Calculated properties

WTaBaCsO6 (F-43m, #216)
functional: DFT (r2SCAN)
intermediate-to-maximum principal plasma frequency ratio: 1
α_sol (flat surface): 53 %
T_vis (daylight, 200 nm thick film): 11 %
localised surface plasmon Q factor (−ε_1/ε_2) for 555 nm light: 0.00
power reflection coefficient at 555 nm: 7 %